Relaxed structures from a DFT study of RuCp2 adsorbed on AlN(10-10), with one NH2 on each top Al and one H on each top N

They can include metastable forms and reference structures, such as a clean host or a free molecule. Learned potentials proposed many of the starting structures, and made any amorphous part.

A slab (Al48C10H46N60Ru), relaxed in r2SCAN+rVV10 with the first 72 atoms held:
165
Lattice="10.556 0 0 -4.6852 8.7729 0 0 0 35" pbc="T T F"
H 1.182 0.505 5
H 3.92 1.971 5
H 6.657 3.428 5
H -1.161 4.895 5
H 1.577 6.352 5
H 4.315 7.818 5
H 2.739 0.37 5.476
H 5.476 1.83 5.475
H 8.215 3.294 5.476
H 0.396 4.754 5.475
H 3.135 6.218 5.476
H 5.872 7.679 5.476
N 1.778 0.233 5.77
N 4.515 1.695 5.77
N 7.253 3.156 5.771
N -0.566 4.62 5.77
N 2.173 6.081 5.771
N 4.91 7.544 5.77
H 8.093 1.277 6.665
H 0.274 2.738 6.665
H 3.012 4.201 6.665
H 5.75 5.662 6.665
H -2.068 7.125 6.665
H 0.67 8.586 6.665
Al 1.391 0.721 7.49
Al 4.128 2.183 7.49
Al 6.866 3.645 7.49
Al -0.952 5.107 7.49
Al 1.786 6.569 7.49
Al 4.524 8.031 7.49
N 8.298 0.921 7.607
N 0.48 2.384 7.607
N 3.218 3.846 7.607
N 5.955 5.308 7.607
N -1.863 6.77 7.607
N 0.875 8.232 7.607
N 3.023 0.95 8.423
N 5.761 2.412 8.423
N -2.057 3.875 8.423
N 0.681 5.337 8.423
N 3.418 6.799 8.423
N -4.4 8.261 8.423
Al 6.633 0.752 8.457
Al 9.371 2.214 8.457
Al 1.553 3.676 8.457
Al 4.29 5.138 8.457
Al 7.028 6.6 8.457
Al -0.79 8.062 8.457
Al 0.003 0.001 10.213
N 6.924 0.212 10.232
Al 2.741 1.463 10.213
N -0.894 1.674 10.232
Al 5.479 2.925 10.213
N 1.843 3.136 10.232
Al -2.339 4.387 10.213
N 4.581 4.598 10.232
Al 0.398 5.849 10.213
N -3.237 6.06 10.232
Al 3.136 7.311 10.213
N -0.499 7.522 10.232
Al 5.278 0.001 11.131
N 1.648 0.213 11.116
Al 8.016 1.463 11.131
N 4.386 1.676 11.116
Al 0.198 2.925 11.131
N 7.124 3.138 11.116
Al 2.936 4.387 11.131
N -0.695 4.6 11.116
Al 5.673 5.849 11.131
N 2.043 6.062 11.116
Al -2.145 7.311 11.131
N 4.781 7.524 11.116
Al 1.369 0.732 12.906
N 8.296 0.945 12.919
Al 4.106 2.193 12.906
N 0.477 2.407 12.92
Al 6.845 3.656 12.906
N 3.214 3.868 12.919
Al -0.974 5.119 12.906
N 5.953 5.331 12.92
Al 1.764 6.58 12.905
N -1.866 6.793 12.92
Al 4.502 8.043 12.905
N 0.872 8.255 12.92
Al 6.65 0.732 13.821
N 3.015 0.943 13.807
Al -1.168 2.195 13.822
N 5.752 2.404 13.804
Al 1.569 3.656 13.823
N -2.065 3.868 13.805
Al 4.307 5.117 13.821
N 0.672 5.329 13.805
Al -3.511 6.581 13.823
N 3.41 6.79 13.803
Al -0.773 8.043 13.823
N -4.408 8.254 13.805
Al 10.542 0.021 15.58
N 6.934 0.219 15.609
Al 2.723 1.483 15.583
N -0.885 1.682 15.612
Al 5.462 2.944 15.579
N 1.851 3.143 15.613
Al 8.197 4.409 15.579
N 4.588 4.603 15.609
Al 0.38 5.871 15.579
N -3.229 6.07 15.612
Al 3.12 7.331 15.576
N -0.492 7.531 15.613
N 1.649 0.192 16.434
N 4.39 1.651 16.434
N 7.127 3.114 16.425
N -0.694 4.581 16.429
N 2.046 6.039 16.427
N 4.785 7.499 16.428
Al 8.035 1.454 16.541
Al 0.216 2.918 16.545
Al 2.957 4.378 16.542
Al 5.693 5.834 16.544
Al -2.125 7.301 16.549
Al 0.618 8.76 16.545
H 1.438 0.551 17.374
H 4.189 2.009 17.376
H 6.92 3.478 17.365
H -0.898 4.93 17.374
H 1.84 6.393 17.37
H 4.566 7.863 17.364
N 8.436 0.961 18.255
N 0.609 2.434 18.263
N 3.332 3.892 18.265
N 6.092 5.327 18.254
N -1.743 6.825 18.274
N 1.023 8.263 18.259
H -0.771 6.954 18.542
H 1.997 8.366 18.527
H 9.391 1.126 18.553
H 1.571 2.579 18.553
H 4.296 3.983 18.568
H 7.042 5.523 18.556
H 7.827 1.177 19.032
H 0.017 2.668 19.048
H 2.748 4.203 19.03
H 5.475 5.553 19.023
H -2.306 7.158 19.049
H 0.47 8.578 19.045
H 3.102 0.853 19.386
H 5.766 7.941 19.489
C 3.153 0.835 20.465
C 5.809 7.948 20.567
H -0.527 7.649 20.914
H 2.191 2.773 21.035
H 9.52 1.121 21.097
H 6.809 5.999 21.054
C 2.664 1.853 21.339
C -0.978 8.563 21.272
C 10.001 0.21 21.419
C 6.359 6.92 21.396
Ru -3.094 8.769 21.726
C 3.56 0.167 22.642
C 2.914 1.44 22.683
C 6.204 7.321 22.758
C 5.56 8.596 22.772
H -0.801 8.364 23.495
H 2.663 1.995 23.573
H 6.515 6.757 23.624
H 9.983 0.391 23.651

A slab (Al48C10H46N60Ru), relaxed in r2SCAN+rVV10 with the first 72 atoms held:
165
Lattice="10.556 0 0 -4.6852 8.7729 0 0 0 35" pbc="T T F"
H 1.182 0.505 5
H 3.92 1.971 5
H 6.657 3.428 5
H -1.161 4.895 5
H 1.577 6.352 5
H 4.315 7.818 5
H 2.739 0.37 5.476
H 5.476 1.83 5.475
H 8.215 3.294 5.476
H 0.396 4.754 5.475
H 3.135 6.218 5.476
H 5.872 7.679 5.476
N 1.778 0.233 5.77
N 4.515 1.695 5.77
N 7.253 3.156 5.771
N -0.566 4.62 5.77
N 2.173 6.081 5.771
N 4.91 7.544 5.77
H 8.093 1.277 6.665
H 0.274 2.738 6.665
H 3.012 4.201 6.665
H 5.75 5.662 6.665
H -2.068 7.125 6.665
H 0.67 8.586 6.665
Al 1.391 0.721 7.49
Al 4.128 2.183 7.49
Al 6.866 3.645 7.49
Al -0.952 5.107 7.49
Al 1.786 6.569 7.49
Al 4.524 8.031 7.49
N 8.298 0.921 7.607
N 0.48 2.384 7.607
N 3.218 3.846 7.607
N 5.955 5.308 7.607
N -1.863 6.77 7.607
N 0.875 8.232 7.607
N 3.023 0.95 8.423
N 5.761 2.412 8.423
N -2.057 3.875 8.423
N 0.681 5.337 8.423
N 3.418 6.799 8.423
N -4.4 8.261 8.423
Al 6.633 0.752 8.457
Al 9.371 2.214 8.457
Al 1.553 3.676 8.457
Al 4.29 5.138 8.457
Al 7.028 6.6 8.457
Al -0.79 8.062 8.457
Al 0.003 0.001 10.213
N 6.924 0.212 10.232
Al 2.741 1.463 10.213
N -0.894 1.674 10.232
Al 5.479 2.925 10.213
N 1.843 3.136 10.232
Al -2.339 4.387 10.213
N 4.581 4.598 10.232
Al 0.398 5.849 10.213
N -3.237 6.06 10.232
Al 3.136 7.311 10.213
N -0.499 7.522 10.232
Al 5.278 0.001 11.131
N 1.648 0.213 11.116
Al 8.016 1.463 11.131
N 4.386 1.676 11.116
Al 0.198 2.925 11.131
N 7.124 3.138 11.116
Al 2.936 4.387 11.131
N -0.695 4.6 11.116
Al 5.673 5.849 11.131
N 2.043 6.062 11.116
Al -2.145 7.311 11.131
N 4.781 7.524 11.116
Al 1.369 0.732 12.905
N 8.295 0.944 12.92
Al 4.107 2.193 12.906
N 0.477 2.406 12.92
Al 6.844 3.656 12.905
N 3.215 3.868 12.921
Al -0.973 5.118 12.905
N 5.951 5.33 12.919
Al 1.765 6.58 12.905
N -1.866 6.793 12.92
Al 4.502 8.042 12.906
N 0.873 8.255 12.92
Al 6.65 0.732 13.823
N 3.014 0.942 13.806
Al -1.168 2.194 13.822
N 5.753 2.405 13.804
Al 1.57 3.655 13.823
N 8.49 3.866 13.802
Al 4.307 5.117 13.824
N 0.673 5.329 13.803
Al -3.512 6.58 13.82
N 3.411 6.791 13.805
Al -0.772 8.043 13.822
N -4.408 8.254 13.805
Al 10.541 0.021 15.579
N 6.933 0.219 15.613
Al 2.725 1.482 15.581
N -0.885 1.681 15.612
Al 5.462 2.944 15.579
N 1.853 3.141 15.613
Al 8.198 4.407 15.576
N 4.589 4.605 15.615
Al 0.382 5.87 15.577
N -3.232 6.066 15.607
Al 3.119 7.331 15.579
N -0.49 7.531 15.611
N 1.651 0.188 16.434
N 4.391 1.65 16.429
N 7.127 3.115 16.429
N -0.693 4.578 16.419
N 2.047 6.036 16.426
N 4.784 7.502 16.429
Al 8.037 1.452 16.545
Al 0.217 2.92 16.542
Al 2.956 4.374 16.55
Al 5.694 5.839 16.545
Al -2.126 7.293 16.538
Al 0.616 8.762 16.548
H 1.438 0.54 17.375
H 4.185 2.034 17.362
H 6.923 3.471 17.371
H -0.903 4.938 17.36
H 1.841 6.399 17.366
H 4.577 7.86 17.371
N -1.709 6.77 18.238
N 8.428 0.963 18.267
N 0.583 2.449 18.267
N 3.369 3.87 18.256
N 6.087 5.365 18.27
N 1.026 8.265 18.259
H -0.737 6.928 18.485
H 1.992 8.407 18.538
H 9.387 1.132 18.557
H 1.544 2.511 18.582
H 4.322 4.038 18.561
H 7.051 5.506 18.555
H 7.826 1.231 19.034
H -0.004 2.723 19.044
H 2.757 4.032 19.044
H 5.495 5.647 19.04
H -2.242 7.044 19.054
H 0.445 8.464 19.065
H 3.234 0.749 19.198
C 2.925 0.822 20.229
H 0.566 6.489 20.186
H -3.713 8.493 20.239
C 1.728 0.272 20.781
H -1.78 5.407 20.961
H 4.556 2.038 21.162
C 0.122 6.567 21.167
C 3.621 1.508 21.269
C -1.118 5.994 21.581
Ru -1.238 8.166 21.802
C 1.685 0.617 22.166
C 0.687 7.254 22.284
H 1.625 7.788 22.29
C 2.856 1.38 22.468
H 0.903 0.354 22.862
C -1.318 6.323 22.958
H 3.113 1.79 23.433
C -0.202 7.102 23.392
H -2.163 6.034 23.563
H -0.056 7.505 24.383

A slab (Al48C10H46N60Ru), relaxed in r2SCAN+rVV10 with the first 72 atoms held:
165
Lattice="10.556 0 0 -4.6852 8.7729 0 0 0 35" pbc="T T F"
H 1.182 0.505 5
H 3.92 1.971 5
H 6.657 3.428 5
H -1.161 4.895 5
H 1.577 6.352 5
H 4.315 7.818 5
H 2.739 0.37 5.476
H 5.476 1.83 5.475
H 8.215 3.294 5.476
H 0.396 4.754 5.475
H 3.135 6.218 5.476
H 5.872 7.679 5.476
N 1.778 0.233 5.77
N 4.515 1.695 5.77
N 7.253 3.156 5.771
N -0.566 4.62 5.77
N 2.173 6.081 5.771
N 4.91 7.544 5.77
H 8.093 1.277 6.665
H 0.274 2.738 6.665
H 3.012 4.201 6.665
H 5.75 5.662 6.665
H -2.068 7.125 6.665
H 0.67 8.586 6.665
Al 1.391 0.721 7.49
Al 4.128 2.183 7.49
Al 6.866 3.645 7.49
Al -0.952 5.107 7.49
Al 1.786 6.569 7.49
Al 4.524 8.031 7.49
N 8.298 0.921 7.607
N 0.48 2.384 7.607
N 3.218 3.846 7.607
N 5.955 5.308 7.607
N -1.863 6.77 7.607
N 0.875 8.232 7.607
N 3.023 0.95 8.423
N 5.761 2.412 8.423
N -2.057 3.875 8.423
N 0.681 5.337 8.423
N 3.418 6.799 8.423
N -4.4 8.261 8.423
Al 6.633 0.752 8.457
Al 9.371 2.214 8.457
Al 1.553 3.676 8.457
Al 4.29 5.138 8.457
Al 7.028 6.6 8.457
Al -0.79 8.062 8.457
Al 0.003 0.001 10.213
N 6.924 0.212 10.232
Al 2.741 1.463 10.213
N -0.894 1.674 10.232
Al 5.479 2.925 10.213
N 1.843 3.136 10.232
Al -2.339 4.387 10.213
N 4.581 4.598 10.232
Al 0.398 5.849 10.213
N -3.237 6.06 10.232
Al 3.136 7.311 10.213
N -0.499 7.522 10.232
Al 5.278 0.001 11.131
N 1.648 0.213 11.116
Al 8.016 1.463 11.131
N 4.386 1.676 11.116
Al 0.198 2.925 11.131
N 7.124 3.138 11.116
Al 2.936 4.387 11.131
N -0.695 4.6 11.116
Al 5.673 5.849 11.131
N 2.043 6.062 11.116
Al -2.145 7.311 11.131
N 4.781 7.524 11.116
Al 1.369 0.731 12.905
N 8.294 0.944 12.92
Al 4.108 2.194 12.905
N 0.477 2.407 12.92
Al 6.845 3.656 12.906
N 3.216 3.869 12.919
Al -0.974 5.119 12.906
N 5.952 5.33 12.921
Al 1.764 6.58 12.906
N -1.866 6.793 12.92
Al 4.501 8.042 12.905
N 0.873 8.255 12.92
Al 6.65 0.731 13.824
N 3.017 0.942 13.801
Al -1.169 2.195 13.821
N 5.753 2.405 13.806
Al 1.571 3.657 13.82
N -2.065 3.868 13.806
Al 4.308 5.118 13.824
N 0.672 5.329 13.805
Al -3.511 6.58 13.823
N 3.41 6.791 13.806
Al -0.772 8.042 13.823
N 6.147 8.253 13.802
Al 10.541 0.022 15.575
N 6.932 0.218 15.615
Al 2.725 1.483 15.575
N -0.889 1.682 15.609
Al 5.46 2.945 15.58
N 1.855 3.146 15.607
Al -2.355 4.408 15.581
N 4.59 4.606 15.616
Al 0.382 5.868 15.581
N -3.228 6.067 15.613
Al 3.119 7.331 15.581
N -0.489 7.529 15.613
N 1.65 0.191 16.414
N 4.389 1.651 16.43
N 7.125 3.117 16.43
N -0.69 4.574 16.434
N 2.047 6.038 16.431
N 4.785 7.502 16.43
Al 8.035 1.454 16.542
Al 0.222 2.91 16.54
Al 2.956 4.376 16.547
Al 5.696 5.84 16.547
Al -2.126 7.308 16.542
Al 0.613 8.761 16.548
H 1.442 0.556 17.354
H 4.182 2.01 17.37
H 6.912 3.472 17.371
H -0.898 4.941 17.372
H 1.84 6.4 17.371
H 4.582 7.864 17.371
N 0.664 2.387 18.229
N 8.436 0.979 18.265
N 3.347 3.884 18.269
N 6.078 5.351 18.27
N -1.738 6.837 18.258
N 1.012 8.268 18.267
H 9.395 1.161 18.544
H 1.643 2.522 18.463
H 4.304 4.044 18.567
H 7.04 5.478 18.569
H -0.779 6.948 18.567
H 1.971 8.417 18.564
H 7.846 1.233 19.046
H 2.739 4.123 19.042
H 5.487 5.631 19.042
H -2.338 7.031 19.048
H 0.409 8.519 19.039
H 0.14 2.601 19.069
H -1.882 3.602 19.414
H 0.362 5.035 19.866
H -0.057 0.48 20.345
C -1.574 4.024 20.36
C -0.387 4.782 20.602
H 2.164 1.944 20.761
C 0.219 0.958 21.273
C 1.399 1.733 21.494
C 8.255 3.937 21.587
H 7.31 3.435 21.728
Ru -0.352 2.99 21.849
C -0.381 5.164 21.978
C 10.041 0.912 22.496
H 0.38 5.75 22.469
C -1.564 4.641 22.587
H 9.105 0.399 22.654
C 1.394 2.164 22.856
H 2.152 2.765 23.333
C 0.211 1.657 23.476
H -1.851 4.763 23.619
H -0.082 1.809 24.503

A slab (Al48C10H46N60Ru), relaxed in r2SCAN+rVV10 with the first 72 atoms held:
165
Lattice="10.556 0 0 -4.6852 8.7729 0 0 0 35" pbc="T T F"
H 1.182 0.505 5
H 3.92 1.971 5
H 6.657 3.428 5
H -1.161 4.895 5
H 1.577 6.352 5
H 4.315 7.818 5
H 2.739 0.37 5.476
H 5.476 1.83 5.475
H 8.215 3.294 5.476
H 0.396 4.754 5.475
H 3.135 6.218 5.476
H 5.872 7.679 5.476
N 1.778 0.233 5.77
N 4.515 1.695 5.77
N 7.253 3.156 5.771
N -0.566 4.62 5.77
N 2.173 6.081 5.771
N 4.91 7.544 5.77
H 8.093 1.277 6.665
H 0.274 2.738 6.665
H 3.012 4.201 6.665
H 5.75 5.662 6.665
H -2.068 7.125 6.665
H 0.67 8.586 6.665
Al 1.391 0.721 7.49
Al 4.128 2.183 7.49
Al 6.866 3.645 7.49
Al -0.952 5.107 7.49
Al 1.786 6.569 7.49
Al 4.524 8.031 7.49
N 8.298 0.921 7.607
N 0.48 2.384 7.607
N 3.218 3.846 7.607
N 5.955 5.308 7.607
N -1.863 6.77 7.607
N 0.875 8.232 7.607
N 3.023 0.95 8.423
N 5.761 2.412 8.423
N -2.057 3.875 8.423
N 0.681 5.337 8.423
N 3.418 6.799 8.423
N -4.4 8.261 8.423
Al 6.633 0.752 8.457
Al 9.371 2.214 8.457
Al 1.553 3.676 8.457
Al 4.29 5.138 8.457
Al 7.028 6.6 8.457
Al -0.79 8.062 8.457
Al 0.003 0.001 10.213
N 6.924 0.212 10.232
Al 2.741 1.463 10.213
N -0.894 1.674 10.232
Al 5.479 2.925 10.213
N 1.843 3.136 10.232
Al -2.339 4.387 10.213
N 4.581 4.598 10.232
Al 0.398 5.849 10.213
N -3.237 6.06 10.232
Al 3.136 7.311 10.213
N -0.499 7.522 10.232
Al 5.278 0.001 11.131
N 1.648 0.213 11.116
Al 8.016 1.463 11.131
N 4.386 1.676 11.116
Al 0.198 2.925 11.131
N 7.124 3.138 11.116
Al 2.936 4.387 11.131
N -0.695 4.6 11.116
Al 5.673 5.849 11.131
N 2.043 6.062 11.116
Al -2.145 7.311 11.131
N 4.781 7.524 11.116
Al 1.369 0.731 12.905
N 8.295 0.945 12.92
Al 4.107 2.194 12.905
N 0.477 2.406 12.92
Al 6.845 3.656 12.906
N 3.215 3.869 12.92
Al -0.974 5.118 12.906
N 5.952 5.331 12.92
Al 1.764 6.58 12.905
N -1.866 6.793 12.92
Al 4.502 8.042 12.905
N 0.871 8.255 12.919
Al 6.649 0.731 13.821
N 3.016 0.942 13.803
Al -1.168 2.195 13.822
N 5.753 2.405 13.805
Al 1.57 3.656 13.822
N -2.066 3.867 13.806
Al 4.307 5.118 13.823
N 0.672 5.329 13.805
Al -3.511 6.58 13.823
N 3.409 6.791 13.804
Al -0.773 8.042 13.823
N 6.147 8.253 13.803
Al 10.54 0.022 15.577
N 6.928 0.217 15.61
Al 2.723 1.483 15.577
N -0.889 1.683 15.612
Al 5.459 2.945 15.579
N 1.853 3.144 15.611
Al 8.2 4.408 15.582
N 4.589 4.606 15.614
Al 0.38 5.868 15.58
N -3.229 6.067 15.613
Al 3.118 7.33 15.578
N -0.491 7.529 15.613
N 1.65 0.19 16.419
N 4.388 1.652 16.429
N 7.124 3.115 16.431
N -0.691 4.574 16.433
N 2.046 6.039 16.43
N 4.783 7.502 16.426
Al 8.031 1.449 16.538
Al 0.222 2.912 16.548
Al 2.956 4.376 16.546
Al 5.694 5.842 16.546
Al -2.127 7.304 16.545
Al 0.612 8.762 16.546
H 1.444 0.553 17.36
H 4.182 2.012 17.369
H 6.907 3.468 17.372
H -0.896 4.95 17.369
H 1.84 6.395 17.372
H 4.576 7.866 17.365
N 0.652 2.406 18.248
N 8.435 0.949 18.25
N 3.348 3.886 18.267
N 6.069 5.359 18.27
N -1.723 6.821 18.256
N 1.004 8.277 18.268
H 9.392 1.149 18.523
H 1.629 2.529 18.498
H 4.305 4.052 18.563
H 7.031 5.449 18.578
H -0.767 6.966 18.561
H 1.966 8.41 18.562
H 7.858 1.201 19.042
H 2.739 4.137 19.035
H 5.481 5.641 19.043
H -2.33 6.984 19.047
H 0.408 8.556 19.037
H 0.108 2.601 19.08
H 8.628 3.537 19.163
H -0.079 0.402 20.145
C -1.884 3.844 20.197
H 0.027 5.004 20.305
C -0.849 4.618 20.805
H 6.775 3.002 21.035
C -0.086 0.774 21.158
C 7.689 3.556 21.191
H 1.823 1.936 21.266
C 0.927 1.583 21.755
Ru -0.963 2.678 21.802
H 3.886 8.709 21.995
C 9.465 0.523 22.14
C -1.193 4.809 22.178
C 8.116 4.152 22.417
H -0.617 5.357 22.907
C 0.552 1.828 23.112
C 9.86 1.173 23.35
H 7.587 4.119 23.357
H 1.111 2.406 23.831
H 9.313 1.17 24.28

A slab (Al48C10H46N60Ru), relaxed in r2SCAN+rVV10 with the first 72 atoms held:
165
Lattice="10.556 0 0 -4.6852 8.7729 0 0 0 35" pbc="T T F"
H 1.182 0.505 5
H 3.92 1.971 5
H 6.657 3.428 5
H -1.161 4.895 5
H 1.577 6.352 5
H 4.315 7.818 5
H 2.739 0.37 5.476
H 5.476 1.83 5.475
H 8.215 3.294 5.476
H 0.396 4.754 5.475
H 3.135 6.218 5.476
H 5.872 7.679 5.476
N 1.778 0.233 5.77
N 4.515 1.695 5.77
N 7.253 3.156 5.771
N -0.566 4.62 5.77
N 2.173 6.081 5.771
N 4.91 7.544 5.77
H 8.093 1.277 6.665
H 0.274 2.738 6.665
H 3.012 4.201 6.665
H 5.75 5.662 6.665
H -2.068 7.125 6.665
H 0.67 8.586 6.665
Al 1.391 0.721 7.49
Al 4.128 2.183 7.49
Al 6.866 3.645 7.49
Al -0.952 5.107 7.49
Al 1.786 6.569 7.49
Al 4.524 8.031 7.49
N 8.298 0.921 7.607
N 0.48 2.384 7.607
N 3.218 3.846 7.607
N 5.955 5.308 7.607
N -1.863 6.77 7.607
N 0.875 8.232 7.607
N 3.023 0.95 8.423
N 5.761 2.412 8.423
N -2.057 3.875 8.423
N 0.681 5.337 8.423
N 3.418 6.799 8.423
N -4.4 8.261 8.423
Al 6.633 0.752 8.457
Al 9.371 2.214 8.457
Al 1.553 3.676 8.457
Al 4.29 5.138 8.457
Al 7.028 6.6 8.457
Al -0.79 8.062 8.457
Al 0.003 0.001 10.213
N 6.924 0.212 10.232
Al 2.741 1.463 10.213
N -0.894 1.674 10.232
Al 5.479 2.925 10.213
N 1.843 3.136 10.232
Al -2.339 4.387 10.213
N 4.581 4.598 10.232
Al 0.398 5.849 10.213
N -3.237 6.06 10.232
Al 3.136 7.311 10.213
N -0.499 7.522 10.232
Al 5.278 0.001 11.131
N 1.648 0.213 11.116
Al 8.016 1.463 11.131
N 4.386 1.676 11.116
Al 0.198 2.925 11.131
N 7.124 3.138 11.116
Al 2.936 4.387 11.131
N -0.695 4.6 11.116
Al 5.673 5.849 11.131
N 2.043 6.062 11.116
Al -2.145 7.311 11.131
N 4.781 7.524 11.116
Al 1.369 0.731 12.905
N 8.294 0.944 12.919
Al 4.107 2.194 12.906
N 0.477 2.407 12.92
Al 6.845 3.656 12.905
N 3.215 3.869 12.92
Al -0.973 5.119 12.906
N 5.953 5.331 12.92
Al 1.764 6.58 12.906
N -1.865 6.793 12.92
Al 4.502 8.042 12.905
N 0.872 8.255 12.92
Al 6.65 0.731 13.824
N 3.015 0.942 13.803
Al -1.169 2.193 13.82
N 5.754 2.405 13.803
Al 1.57 3.656 13.823
N -2.065 3.867 13.805
Al 4.308 5.118 13.823
N 0.672 5.329 13.806
Al -3.511 6.58 13.823
N 3.41 6.791 13.805
Al -0.773 8.042 13.823
N -4.409 8.253 13.804
Al 10.542 0.02 15.578
N 6.932 0.218 15.614
Al 2.724 1.483 15.578
N -0.89 1.679 15.609
Al 5.462 2.945 15.578
N 1.851 3.145 15.613
Al 8.197 4.408 15.578
N 4.591 4.606 15.611
Al 0.382 5.87 15.581
N -3.228 6.069 15.613
Al 3.119 7.33 15.581
N -0.49 7.529 15.614
N 1.65 0.191 16.426
N 4.389 1.651 16.423
N 7.126 3.114 16.428
N -0.694 4.577 16.43
N 2.047 6.036 16.432
N 4.784 7.501 16.43
Al 8.036 1.451 16.546
Al 0.213 2.911 16.536
Al 2.96 4.375 16.548
Al 5.695 5.838 16.546
Al -2.123 7.304 16.546
Al 0.613 8.763 16.548
H 1.442 0.554 17.366
H 4.185 2.015 17.363
H 6.921 3.475 17.37
H -0.909 4.928 17.372
H 1.842 6.414 17.368
H 4.579 7.857 17.372
N 0.613 2.408 18.247
N 8.428 0.969 18.269
N 3.39 3.876 18.25
N 6.091 5.35 18.266
N -1.749 6.823 18.27
N 1.015 8.274 18.26
H 1.573 2.595 18.517
H 4.364 4.002 18.509
H 9.39 1.11 18.56
H 7.048 5.517 18.559
H -0.786 6.905 18.577
H 1.97 8.422 18.567
H 7.832 1.248 19.037
H 0.047 2.68 19.041
H 5.485 5.602 19.036
H -2.333 7.109 19.044
H 0.405 8.449 19.047
H 2.836 4.051 19.08
H 0.85 5.05 19.194
H 2.808 1.904 20.021
C 0.817 5.251 20.255
H 2.738 6.335 20.629
H -1.162 4.392 20.85
C 1.816 5.929 21.017
C 2.596 2.11 21.059
C -0.251 4.897 21.133
H 0.588 1.176 21.368
H 4.424 3.22 21.715
C 1.425 1.722 21.776
Ru 1.575 3.903 21.806
C 3.458 2.806 21.959
C 0.087 5.357 22.443
C 1.364 5.995 22.371
C 1.565 2.172 23.125
C 2.823 2.842 23.238
H 1.892 6.45 23.195
H -0.517 5.248 23.33
H 0.848 2.032 23.919
H 3.221 3.295 24.133
